First-principles data

r2SCAN run on melt-quenched amorphous InGaZnO4 (quench rate 270 K/ps), O atom (bonded to 2 In and 1 Ga; 3.56 Å from the defect) at interstitial H (charge -1; as H on metal; nearest metals Zn at 1.6 Å, In at 1.8 Å, Ga at 2.5 Å, Zn at 3.0 Å and In at 3.2 Å) (remark: not checked against measurements; a learned potential made the glass; usually not the lowest form at this charge; without the cell's charged background, about 0.2 eV higher per unit of positive charge; with the core hole its sign may differ) finished: initial-state chemical shift of the O 1s binding energy from its mean in the defect-free film = 0.15 eV, initial-state oxygen 1s core-electron binding energy minus that of the same atom without the defect = -0.06 eV